CO(ads) on W(110)
functional: RPBE//rev-vdW-DF2
remark: the same calculation in rev-vdW-DF2 missed its lab check
adsorption energy (negative if bound): -1.52 eV
formation energy (against CH4(g), H2O(g) and H2(g)): 1.20 eV

CH3OH adsorbed on Ni/Si-terminated NiSi(010) (axes b < a < c)
functional: optB88-vdW//rev-vdW-DF2
remark: the same calculation in rev-vdW-DF2 missed its lab check
adsorption energy (negative if bound): -0.86 eV
formation energy (against CH4(g), H2O(g) and H2(g)): 0.29 eV

BMe3 adsorbed on hydroxylated anatase TiO2(001), with 4.7 terminal OH per nm², coverage 0.78 per nm², intact
functional: r2SCAN+rVV10
remark: not checked against measurements; the real surface's reconstruction is left out
adsorption energy (negative if bound): -0.51 eV

RuCp2 adsorbed on fluorinated monoclinic HfO2(-111), with 18.3 F per nm², coverage 0.76 per nm², intact
functional: r2SCAN+rVV10
remark: not checked against measurements; the surface is metastable, as it has a lower form
adsorption energy (negative if bound): -0.63 eV

(2,4-dimethylpentadienyl)(ethylcyclopentadienyl)ruthenium adsorbed on Ru(0001), with a quarter layer of O in hcp hollows (2×2), coverage 0.99 per nm², intact
functional: vdW-DF2
remark: not checked against measurements
adsorption energy (negative if bound): -1.02 eV

TMA adsorbed on Ge(100)-(2×1) with one Cl on each dimer atom, coverage 0.78 per nm², intact
functional: RPA+rSE@PBEsol//r2SCAN+rVV10
remark: not checked against measurements; counts from the monomer, though the vapour can be largely dimers; at best metastable, as a reacted form is lower in r2SCAN+rVV10
adsorption energy (negative if bound): -0.41 eV

EtOH adsorbed on hydroxylated bixbyite Y2O3(111), with 3.1 bridging OH per nm², coverage 0.52 per nm², intact
functional: r2SCAN+rVV10
remark: not checked against measurements; at best metastable, as a reacted form is lower in r2SCAN+rVV10; a bond of the surface opens
adsorption energy (negative if bound): -1.21 eV

HCl adsorbed on α-cristobalite SiO<sub>2</sub>(101) with 4.9 Si-CH<sub>3</sub> per nm², coverage 0.61 per nm², intact
functional: RPBE-D3//r2SCAN+rVV10
remark: not checked against measurements
adsorption energy (negative if bound): -0.32 eV

4-hydroxypent-3-en-2-one (acetylacetone enol) adsorbed on the bare GaAs (110) facet, coverage 0.74 per nm², intact
functional: r2SCAN+rVV10
remark: this method missed its lab check
adsorption energy (negative if bound): -1.09 eV

benzotriazole adsorbed on hydroxylated α-Al2O3(0001), with 15.3 bridging OH per nm², coverage 0.73 per nm², intact
functional: HSE06-D3//r2SCAN+rVV10
remark: not checked against measurements
adsorption energy (negative if bound): -1.08 eV

CH<sub>3</sub>CH<sub>2</sub>CH<sub>2</sub>N(CH<sub>3</sub>)CH<sub>3</sub> adspecies on the Al termination of CuAl<sub>2</sub>(001) (theta phase)
functional: optB88-vdW//rev-vdW-DF2
remark: the same calculation in rev-vdW-DF2 missed its lab check
adsorption energy (negative if bound): -1.14 eV
formation energy (against CH4(g), NH3(g) and H2(g)): 2.69 eV

ZnF<sub>2</sub>(ads) on Mo(110)
functional: optB88-vdW//rev-vdW-DF2
remark: the same calculation in rev-vdW-DF2 missed its lab check; an adsorbate has partly split; some starts fell apart, so it may be short-lived
adsorption energy (negative if bound): -2.80 eV
formation energy (against Zn(s), HF(g) and H2(g)): -2.49 eV

CO<sub>2</sub> adsorbed on H-terminated 4H-SiC(0001), with one H on each top Si atom, coverage 1.02 per nm², intact
functional: rev-vdW-DF2//r2SCAN+rVV10
remark: not checked against measurements
adsorption energy (negative if bound): -0.12 eV

atomic N adsorbed on bare β-Ga<sub>2</sub>O<sub>3</sub>(010), coverage 0.73 per nm²
functional: r2SCAN+rVV10
remark: not checked against measurements; the surface is metastable, as it has a lower form; a bond of the surface opens
adsorption energy (negative if bound): -2.31 eV
adsorption energy (against half a free N2 molecule): 2.49 eV

Si<sub>2</sub>H<sub>6</sub> on Si-terminated Mo<sub>3</sub>Si(110)
functional: rev-vdW-DF2
remark: this method missed its lab check; an adsorbate has partly split
adsorption energy (negative if bound): -1.72 eV
formation energy (against SiH4(g) and H2(g)): -1.61 eV

BuOH adsorbed on Si0.5Ge0.5(100)-(2×1), with one H on each dimer atom, coverage 0.82 per nm², intact
functional: rev-vdW-DF2//r2SCAN+rVV10
remark: not checked against measurements; one random arrangement of the alloy
adsorption energy (negative if bound): -0.39 eV